Within DFT-PBEsol, orthorhombic NbVN$_2$ (Imm2, #44) (remark: doubtful) is found to have a resistivity at 300 K of 27.7 μΩ cm.

Within hybrid DFT (HSE06), CsRbTe2 (Pmc21) (+2% biaxial strain in the (001) plane, other dimensions held) is found to have a calculated band gap of 1.81 eV.

Within SevenNet-0 (machine-learned potential), hexagonal BaTiAs$_2$ (P6$_3$/mmc, #194) (biaxial ε$_∥$ = +2.4%, (0001) plane) is found to have an energy relative to the unstrained cell of 6.204 meV/atom and a mean in-plane stress, positive in tension of 1.607 GPa.

Within DFT-PBEsol, tetragonal CoCuSn$_4$ (P4/mmm, #123) is found to have a lowest optical phonon at the zone centre (negative if imaginary) of 64.23 cm⁻¹.

BaZn2AgGe (I4mm) was studied in DFT-PBEsol, where its elastic constant C33 equals 88.28 GPa, its elastic constant C44 equals 34.99 GPa, its Drude plasma energy (mean over directions) equals 4.935 eV, its Drude plasma energy (in the basal plane) equals 4.856 eV, its Drude plasma energy (along c) equals 5.089 eV and its resistivity times mean free path, ρλ (mean over directions) equals 15.03 10⁻¹⁶ Ω m².

rhombohedral InPbSb$_2$ (R-3m, #166) was studied in hybrid DFT (HSE06), where its elastic constant C13 equals 43.74 GPa, its elastic constant C33 equals 71.76 GPa, its elastic constant C44 equals 33.10 GPa, its Poisson's ratio (Hill average) equals 0.322, its longitudinal speed of sound in a polycrystal equals 3.199 km/s and its transverse speed of sound in a polycrystal equals 1.638 km/s.

zinc-blende CdS (F-43m) (+1.5% shear strain between [110] and [001]) was studied in hybrid DFT (HSE06), where its calculated smallest direct gap equals 1.869 eV. Experiment gives unstrained CdS (sphalerite, F-43m) a band gap of 2.42 eV (298 K).

Within PET-OMat-S (machine-learned potential), rhombohedral Ga$_2$Al$_5$P$_4$Sb$_3$ (R3m, #160) is found to have a shear modulus (Hill average) of 33.75 GPa, a Young's modulus (Hill average) of 85.41 GPa, an elastic constant C11 of 108.0 GPa, an elastic constant C12 of 35.55 GPa, an elastic constant C13 of 33.46 GPa and an elastic constant C33 of 126.4 GPa.

MnCo2Ga3 (P4/mmm) was studied in HLE17, where its net moment equals 0.71 μB per atom.

Within BEEF-vdW, cubic Ti$_2$RuCu (Fm-3m, #225) is found to have a bulk modulus of 164 GPa.

Within LAK, tetragonal ZnTi (P4/nmm, #129) is found to have a density of states within about 0.2 eV of the Fermi level of 0.788 states/eV per atom and a mean Fermi velocity of 2.834 10⁵ m/s.

trigonal GeAs$_4$STe$_6$ (P-3m1, #164) was studied in rVV10, where its volume equals 28.2 Å³ per atom.

rhombohedral Mg$_3$HgS$_2$Se$_2$ (R3m, #160) was studied in HSEsol, where its calculated band gap equals 2.02 eV.

Within r2SCAN+D3(BJ), trigonal HfSnS$_2$Te$_2$ (P3m1, #156) (+2% uniaxial strain parallel to [11-20]) is found to have a lowest optical phonon at the zone centre (negative if imaginary) of 15.75 cm⁻¹.

Within hybrid DFT (HSE06), cubic Rb$_7$LiO$_4$ (P-43m, #215) is found to have a volume of 24.2 Å³ per atom.

Within DFT (r2SCAN), monoclinic BeZn$_3$Se$_4$ (Pm, #6) (remark: without LO-TO splitting) is found to have a top optical phonon of 470 cm⁻¹.

Within DFT-PBEsol, orthorhombic TlCu$_2$NbS$_4$ (Ama2, #40) is found to have a hole mass (harmonic mean over directions) of 1.050 m_e and a highest zone-centre vibration of the computed cell of 440.7 cm⁻¹.

monoclinic Pd$_4$AuSn (C2/m, #12) (-0.75% uniaxial strain parallel to [001]) was studied in SevenNet-0 (machine-learned potential) (remark: without LO-TO splitting), where its top optical phonon equals 156 cm⁻¹.

Within hybrid DFT (HSE06), rhombohedral SrZrO$_3$ (R-3c, #167) is found to have a calculated smallest direct gap of 5.411 eV.

Nb2PdSi2 (Immm) (-0.75% uniaxial strain along [100]) was studied in DFT (r2SCAN), where its calculated band gap equals 0.00 eV.

Within DFT (r2SCAN), chalcopyrite ZnGeP$_2$ (biaxial ε$_∥$ = -0.5%, (110) plane) is found to have a static permittivity of 12.1. Experiment gives unstrained ZnGeP2 (chalcopyrite, I-42d) a static permittivity of 11.48.

monoclinic Sn$_2$Ge$_3$C (Cm, #8) was studied in GAM, where its energy of formation equals 0.43 eV per atom.

Within DFT (r2SCAN), Ba2HfZrO6 (Fm-3m) (-1% biaxial strain in the (001) plane) is found to have a lowest optical phonon at the zone centre (negative if imaginary) of -35.40 cm⁻¹.

hexagonal AgNi$_2$In (P6$_3$/mmc, #194) was studied in hybrid DFT (HSE06) (remark: doubtful: it includes the strain energy of another functional's geometry), where its energy of formation equals 0.09 eV per atom.

Within DFT (r2SCAN), cubic MoN$_2$ (Fd-3m, #227) is found to have a density of 2.706 g/cm³, a mean distance to the nearest neighbour of 1.835 Å, a lattice constant a of 8.474 Å and a mean distance from the Mo site to its 4 nearest neighbours of 1.835 Å.

tetragonal BaPdGe$_3$ (I4mm, #107) (at 2 gigapascals) was studied in DFT (LDA), where its density of states within about 0.2 eV of the Fermi level equals 0.358 states/eV per atom.

tetragonal TiAu$_2$Cu (P4mm, #99) was studied in DFT-PBEsol, where its net moment equals 0.14 μB per atom.

rhombohedral Al$_2$B$_4$N$_5$Sb (R3, #146) was studied in PBEsol+D3(BJ), where its calculated band gap equals 2.56 eV.

Within DFT-PBEsol, MgTl2SnS4 (I-42m) (remark: doubtful) is found to have a mean electronic relative permittivity of 7.976 and a long-wavelength refractive index (mean over directions) of 2.824.

monoclinic Na$_3$Li$_5$S$_4$ (Pm, #6) was studied in hybrid DFT (HSE06), where its volume equals 17.9 Å³ per atom.

Within DFT (LDA), trigonal Ba$_3$As$_2$ (P-3m1, #164) is found to have an energy of formation of -1.12 eV per atom.

K2ScSbTe2S2 (P2/m) was studied in SevenNet-0+D3(BJ) (machine-learned potential), where its elastic Debye temperature equals 202.9 K.